Calculated properties

We ran ωB97M-V/C-PCM//B3LYP-D4 on the reaction of OH⁻ with Ge(GeH<sub>3</sub>)(OH)<sub>2</sub>-H (a germanium cluster model) in water that breaks the Ge–H bond (3 additional explicit water molecules, 1 M etchant, associative mechanism) (remark: this method missed its lab check; ωB97M-V's barriers for Ge and SiGe are far above those from measured etch rates) and found that its Gibbs energy barrier at 25 °C (largest rise from the reactants or any minimum reached first) is 83.3 kJ/mol and its log10 of the Eyring rate per bond in s⁻¹ (25 °C, 1 mol/L of etchant) is -1.8.
We ran ωB97M-V/C-PCM//B3LYP-D4 on the aqueous cleavage of the Si-N bond of Si(NH2)3-NH2 (a cluster model of silicon nitride) by NH2OH (by its O) (explicit solvation by 3 further H2O, 1 mol dm⁻³ etchant, associative mechanism as an alternative to the lowest route found) (remark: this method missed its lab check; ωB97M-V's Si-N barriers are far below those from measured etch rates) and found that its Gibbs energy barrier at 25 °C (largest rise from the reactants or any minimum reached first) is 87.9 kJ/mol.
We ran DLPNO-CCSD(T)/CBS//B3LYP-D4 plus ωB97M-V/SMD solvation on the aqueous cleavage of the Si-Si bond of Si(SiH3)(OH)2-SiH3 (a cluster model of silicon) by water (helped by HF) (3 further explicit waters, etchant at 1 mol/L, direct path with no adduct) (remark: this method missed its lab check) and found that its Gibbs energy barrier at 25 °C (largest rise from the reactants or any minimum reached first) is 112.9 kJ/mol and its log10 of the Eyring rate per bond in s⁻¹ (25 °C, 1 mol/L of etchant) is -7.0.
When H<sub>3</sub>PO<sub>4</sub>-mediated aqueous Si–O bond hydrolysis in the SiF<sub>3</sub>-OSi(NH<sub>2</sub>)<sub>3</sub> cluster model of SiO_xN_y (explicit solvation by 3 further H2O, 1 mol dm⁻³ etchant, associative mechanism as an alternative to the lowest route found) is calculated with LC-ωPBE-D3(BJ)/SMD//B3LYP-D4 (remark: this method missed its lab check; rough, as a constrained structure stands in for a saddle), the Gibbs energy barrier at 25 °C (largest rise from the reactants or any minimum reached first) is 40.7 kJ/mol.
We ran PBE0-D3(BJ)/SMD//B3LYP-D4 on the aqueous cleavage of the Al-O bond of AlF2(H2O)-OAl(OH)2(H2O) (a cluster model of Al2O3) by H3PO4 (3 further explicit waters, etchant at 1 mol/L, a path on which the metal first binds the new group) (remark: this method missed its lab check; the metal has fewer neighbors than in many solids, so may react far more easily than its film; the metal may hold too few waters; ωB97M-V's barriers on metals are below measured ones; forms with a further bridge, which can be much lower, were left out) and found that its Gibbs energy barrier at 25 °C (largest rise from the reactants or any minimum reached first) is 30.5 kJ/mol and its log10 of the Eyring rate per bond in s⁻¹ (25 °C, 1 mol/L of etchant) is 7.4.
When the GeH(GeH<sub>3</sub>)<sub>2</sub>-H + CH3CO3H reaction (Ge–H oxidation in water, Ge cluster model) (3 additional explicit water molecules, 1 M etchant, single-step oxidation) is calculated with LC-ωPBE-D3(BJ)/SMD//B3LYP-D4 (remark: this method missed its lab check; B3LYP-D4 and ωB97M-V disagree, so the saddle may be misplaced; ωB97M-V's barriers for Ge and SiGe are far above those from measured etch rates), the Gibbs energy barrier at 25 °C (largest rise from the reactants or any minimum reached first) is 143.0 kJ/mol and the log10 of the Eyring rate per bond in s⁻¹ (25 °C, 1 mol/L of etchant) is -12.3.
We ran ωB97M-V/C-PCM//B3LYP-D4 on the aqueous oxidation of the Si-H bond of Si(OSiH3)3-H (a cluster model of silicon's native oxide) by HOCl (extra explicit H2O: 3, etchant: 1 mol/L, reaction type: multistep oxidation) (remark: this method missed its lab check) and found that its Gibbs energy barrier at 25 °C (largest rise from the reactants or any minimum reached first) is 133.4 kJ/mol and its log10 of the Eyring rate per bond in s⁻¹ (25 °C, 1 mol/L of etchant) is -10.6.
We ran ωB97M-V/SMD//B3LYP-D4 on the aqueous oxidation of the Si-Si bond of SiH(SiH3)2-SiH3 (a cluster model of silicon) by H2O2 with HF (3 further explicit waters, etchant at 1 mol/L, its parts already together, multistep oxidation) (remark: this method missed its lab check) and found that its Gibbs energy barrier at 25 °C (largest rise from the reactants or any minimum reached first) is 124.2 kJ/mol and its log10 of the Eyring rate per bond in s⁻¹ (25 °C, 1 mol/L of preassociated etchant) is -9.0.
When the breaking of the Mo-O bond in a cluster model of MoO<sub>3</sub>, MoO<sub>2</sub>(OH)-OMoO<sub>2</sub>OH, by aqueous H<sub>2</sub>O<sub>2</sub> along a pathway that preserves the latter's O-O bond (plus 3 explicit H2O, etchant conc. 1 M, route beginning with attachment of the incoming group to the metal) is calculated with ωB97M-V/C-PCM//B3LYP-D4 (remark: this method missed its lab check; the metal has fewer neighbors than in many solids, so may react far more easily than its film; the metal may hold too few waters; ωB97M-V's barriers on metals are below measured ones; forms with a further bridge, which can be much lower, were left out), the Gibbs energy barrier at 25 °C (largest rise from the reactants or any minimum reached first) is 54.4 kJ/mol and the log10 of the Eyring rate per bond in s⁻¹ (25 °C, 1 mol/L of etchant) is 3.3.
When the aqueous cleavage of the Ti-N bond of Ti(OOH)(OH)2-NHTi(OH)3 (a cluster model of titanium nitride in peroxide) by HCl (3 further explicit waters, etchant at 1 mol/L, its parts already together, a path on which the metal first binds the new group) is calculated with PBE0-D3(BJ)/SMD//B3LYP-D4 (remark: this method missed its lab check; the metal has fewer neighbors than in many solids, so may react far more easily than its film; the metal may hold too few waters; ωB97M-V's barriers on metals are below measured ones; forms with a further bridge, which can be much lower, were left out), the Gibbs energy barrier at 25 °C (largest rise from the reactants or any minimum reached first) is 40.8 kJ/mol and the log10 of the Eyring rate per bond in s⁻¹ (25 °C, 1 mol/L of preassociated etchant) is 5.6.
When the aqueous cleavage of the B-O bond of B(OH)2-OSi(OH)3 (a cluster model of borosilicate glass) by water (helped by NH4⁺) (explicit solvation by 3 further H2O, 1 mol dm⁻³ etchant, associative mechanism as an alternative to the lowest route found) is calculated with ωB97M-V/SMD//B3LYP-D4 (remark: this method missed its lab check), the Gibbs energy barrier at 25 °C (largest rise from the reactants or any minimum reached first) is 69.2 kJ/mol.
We ran ωB97M-V/C-PCM//B3LYP-D4 on Si–O bond cleavage in the low-k organosilicate cluster model Si(CH<sub>3</sub>)<sub>3</sub>–OSiH<sub>3</sub> by F⁻ with NH<sub>4</sub>⁺ in aqueous solution (1 mol dm⁻³ preassociated etchant, 3 further water molecules treated explicitly, direct adduct-free route, not the lowest-lying one located) (remark: this method missed its lab check) and found that its Gibbs energy barrier at 25 °C (largest rise from the reactants or any minimum reached first) is 91.3 kJ/mol.